DFT results

LaYSbTe (R3m), Bi substituting for Sb, 1 in 7 by r²SCAN-L (remark: doubtful: it includes the strain energy of another functional's geometry) → substitution energy E$_{sub}$ 0.68 eV
Nb2WAlC2 (P63mc), neutral C vacancy (next to 3 Nb and 3 W), 48-atom cell, from the pure elements by optB88-vdW (remark: doubtful: it includes the strain energy of another functional's geometry) → defect formation enthalpy ΔH$_f$ 0.52 eV
AuIn2 (Fm-3m), Bi substituting for In, 1 in 16 by GGA-PBEsol (remark: doubtful) → substitution energy E$_{sub}$ 0.45 eV
tetragonal Mo$_6$NbV (P4/mmm, No. 123), Re substitutional on Mo (Re$_{\mathrm{Mo}}$) (site 2 of 3), substitution level 1/24 by AM05 → average DOS within approximately ±0.4 eV of the Fermi level 0.536 states/eV per atom
orthorhombic S$_3$Sc$_2$ (Fddd, No. 70), Ta substitutional on Sc (Ta$_{\mathrm{Sc}}$) (site 2 of 2), doped with 6.25% tantalum by r2SCAN meta-GGA → calculated largest eigenvalue gap in the neighborhood of the Fermi level 1.045 eV, calculated occupied-unoccupied gap 0.000 eV [measured: undoped S3Sc2 (Fddd): band gap = 2.78 eV]
orthorhombic ordered Zr$_{0.4}$Ti$_{0.6}$N (Immm, No. 71), neutral B in an interstitial position (B$_{\mathrm{i}}$), cell size N$_{atoms}$ = 50 by r2SCAN meta-GGA → maximum host-atom displacement 1.377 Å
tetragonal Ag$_4$Ti (I4/m, No. 87), (100) face, thickness t = 9.6 Å by r2SCAN meta-GGA → calculated energy gap 0.00 eV
monoclinic CdRb$_2$S$_4$Zn$_2$ (C2/m, No. 12), (010) face, thickness t = 3.9 Å by r²SCAN+D4 → specific surface energy 0.42 J m-2
A15 Cr$_3$Rh (Pm$\bar{3}$n, No. 223), Ru substitutional on Rh (Ru$_{\mathrm{Rh}}$), substitution level 1/8 by TPSS → average DOS within approximately ±0.4 eV of the Fermi level 1.427 states/eV per atom
orthorhombic AsGa$_3$In$_2$Sb$_4$ (Imm2, No. 44), (010) face, thickness t = 4.4 Å by r2SCAN meta-GGA → conduction band minimum below the vacuum level 4.18 eV
rhombohedral Co$_5$NiRu (R3m, No. 160) by r2SCAN meta-GGA → calculated energy gap 0.00 eV
In3Ga2Al3P8 (Pm) by HSE06 hybrid DFT → ΔH$_f$ -0.50 eV atom⁻¹